DFT results

## BaSrAl2 (space group Amm2)
r²SCAN results
electronic density of states at the Fermi level N(EF): 0.97 per eV per atom